compound & case & method & remark & shift of the electron barrier (positive if the effective work function rises) [eV] \\
\hline
O on N's site in a stack of monoclinic HfO2(010) between TiN(001) electrodes with 7.5 more O per nm² & interface 1, electrode-side interfacial plane, coordination 5 Ti, 9.4×10^13 cm^-2 & DFT (r2SCAN) & one site in one model; only its sign was checked against measurements & 0.00 \\
interstitial Cl in a stack of orthorhombic Hf0.5Zr0.5O2 between TiN(111) electrodes with 5.6 more O per nm² & 1.5 Å from the electrode's outer plane at interface 1, 6.3×10¹³ per cm² & hybrid DFT (HSE06) & one site in one model; the defect moves or rebonds away from this site; run without spin; only its sign was checked against measurements & -0.15 \\
an N vacancy in a stack of amorphous ZrO2 between TiN(001) electrodes & in the electrode's outer plane at interface 1, at a site bonded to 5 Ti, 8.6×10¹³ per cm² & hybrid DFT (HSE06) & one site in one model; the oxide holds a little charge at the Fermi level; only its sign was checked against measurements & -0.06 \\
interstitial N in a stack of monoclinic HfO2(001) sandwiched between Ti3AlC(001) electrodes & at interface 1, within the outer electrode plane, coverage 7.5×10¹³ cm⁻² & DFT (PBEsol) & one site in one model; the oxide holds a little charge at the Fermi level; only its sign was checked against measurements & -0.02 \\
N on O's site in a stack of amorphous Al2O3 between Mo(110) electrodes & 1.1 Å from the electrode's outer plane at interface 1, at a site bonded to 1 Al + 3 Mo, 8.9×10¹³ per cm² & hybrid DFT (HSE06) & one site in one model; only its sign was checked against measurements & 0.00 \\
V_O defect in the TaN(001)–m-HfO2(001)–TaN(001) sandwich & in monoclinic HfO2, 4.4 Å from the outermost electrode layer at interface 1, site with 3 Hf nearest neighbours, areal density 7.5×10¹³ cm⁻² & hybrid DFT (HSE06) & one site in one model; only its sign was checked against measurements & -0.01 \\
interstitial N in a stack of monoclinic HfO2(010) between W(110) electrodes with 5.6 more O per nm² & N = 9.4×10¹³ cm⁻², 1.7 Å from the electrode's outermost plane at interface 1 & DFT (r2SCAN) & one site in one model; the defect moves or rebonds away from this site; only its sign was checked against measurements & 0.10 \\
interstitial O in a W(001)/orthorhombic Hf0.5Zr0.5O2/W(001) stack & N = 7.5×10¹³ cm⁻², 1.6 Å from the electrode's outermost plane at interface 2 & DFT (PBEsol) & one site in one model; the oxide holds a little charge at the Fermi level; only its sign was checked against measurements & -0.01 \\
interstitial B in a stack of amorphous SiO2 between Ru(0001) electrodes with 1.1 more O per nm² & 1.4 Å from the electrode's outer plane at interface 1, 10.5×10¹³ per cm² & DFT (r2SCAN) & one site in one model; only its sign was checked against measurements & -0.32 \\
interstitial H in a stack of monoclinic HfO2(001) sandwiched between TaC(001) electrodes & electrode side of interface 2, 3.8 Å from the interface, 7.5×10¹³ /cm² & LAK & one site in one model; only its sign was checked against measurements & 0.01 \\
F substituting for O in amorphous HfO2 sandwiched between Pt(111) electrodes & N = 9.9×10¹³ cm⁻², 2.7 Å from the electrode's outermost plane at interface 1, site with 2 Hf and 1 Pt bonds & hybrid DFT (HSE06) & one site in one model; run without spin; only its sign was checked against measurements & -0.02 \\
O in place of N in the a-SiO2 stack between TiN(001) electrodes, with an added 1.7 O/nm² & depth in electrode 4.2 Å (from interface 2), coordination 6 Ti, sheet density 8.6×10¹³ cm⁻² & hybrid DFT (HSE06) & one site in one model; only its sign was checked against measurements & -0.02 \\